First-principles data

[HSE06+SOC] La3ONSe2 (#12), negative charge carriers (e⁻): Seebeck coefficient S at T = 300 K and doping concentration 1e+18 cm⁻³ = -494 μV/K, Seebeck coefficient S at T = 300 K and doping concentration 1e+19 cm⁻³ = -299 μV/K, Seebeck coefficient S at T = 300 K and doping concentration 1e+20 cm⁻³ = -129 μV/K, Seebeck coefficient S at T = 300 K and doping concentration 1e+21 cm⁻³ = -56 μV/K
[r2SCAN+SOC] BeGeAs2 (#122), hole transport (remark: The undoped crystal's own electrons and holes change the coefficient by 10 μV/K or more up to 10¹⁸ per cm³ at 900 K, and the second set's often at heavier doping and lower temperature too. Those values hang on the gap, and on giving electrons and holes the same relaxation time. r2SCAN usually makes a gap too narrow. HSE06 gives these bands a gap of 1.19 eV): Seebeck coefficient S at T = 300 K and doping concentration 1e+18 cm⁻³ = 426 μV/K, Seebeck coefficient S at T = 300 K and doping concentration 1e+19 cm⁻³ = 238 μV/K, Seebeck coefficient S at T = 300 K and doping concentration 1e+20 cm⁻³ = 96 μV/K, Seebeck coefficient S at T = 300 K and doping concentration 1e+21 cm⁻³ = 34 μV/K
[r2SCAN+SOC] Bi3O3S (R-3), electrons (remark: The undoped crystal's own electrons and holes change the coefficient by 10 μV/K or more up to 10²¹ per cm³ at 300 K, up to 10²¹ at 600 K and up to 10²¹ at 900 K, and the second set's often at heavier doping and lower temperature too. Those values, of which some even have their sign reversed, hang on the overlap, and on giving electrons and holes the same relaxation time. r2SCAN can close a real gap. HSE06 gives these bands no gap): Seebeck coefficient S at T = 300 K and doping concentration 1e+18 cm⁻³ = 5 μV/K, Seebeck coefficient S at T = 300 K and doping concentration 1e+19 cm⁻³ = 4 μV/K, Seebeck coefficient S at T = 300 K and doping concentration 1e+20 cm⁻³ = 2 μV/K, Seebeck coefficient S at T = 300 K and doping concentration 1e+21 cm⁻³ = -13 μV/K
[r2SCAN+SOC] Na2S4O6·2H2O (#5), negative charge carriers (e⁻): Seebeck coefficient S at T = 300 K and doping concentration 1e+18 cm⁻³ = -690 μV/K, Seebeck coefficient S at T = 300 K and doping concentration 1e+19 cm⁻³ = -492 μV/K, Seebeck coefficient S at T = 300 K and doping concentration 1e+20 cm⁻³ = -292 μV/K, Seebeck coefficient S at T = 300 K and doping concentration 1e+21 cm⁻³ = -78 μV/K